Compound  Space group  Method  G-modulus [GPa]  Young's modulus [GPa]
C2H6P2S6  P21/c  r2SCAN+rVV10  7  17
B5Ir3W2  P-6m2, #187  r2SCAN meta-GGA  73  203
CaCrO12P3Ti  R3c, #161  r2SCAN+U  66  172
TaVO4  I41md  r2SCAN+rVV10  108  280
AlFeSi2  Cmcm, #63  GGA-PBEsol  93  234
AgRu16Si15  Fm-3m, #225  r2SCAN meta-GGA  102  273
Al3C6Sc4  P63/mmc, #194  r2SCAN meta-GGA  98  245
SrInBi  Pnma  r2SCAN+rVV10  13  34
Ca2GaGeN  P21/m  r2SCAN meta-GGA  43  104
KAu3Sn3  Pmmn  r2SCAN meta-GGA  21  56
AgInS5Zn3  P21, #4  r2SCAN meta-GGA  25  68
CaZr4O9  C2/m  r2SCAN meta-GGA  58  156